Formula & System & Functional & Distance from the B atom to its nearest neighbour, O (charge +2) [Å] & Displacement of the B atom from the lattice site (charge +2) [Å] & Distance from the B atom to its nearest neighbour, O (charge +1) [Å] & Displacement of the B atom from the lattice site (charge +1) [Å] & Distance from the B atom to its nearest neighbour, O (charge 0) [Å] & Displacement of the B atom from the lattice site (charge 0) [Å] \\
\hline
β-Ga$_2$O$_3$ & B atom occupying a Ga lattice site, at the 4i position with 4 O nearest neighbours at 1.85 Å on average & DD-RSH-CAM & 1.40 & 0.43 & 1.39 & 0.60 & 1.38 & 0.58 \\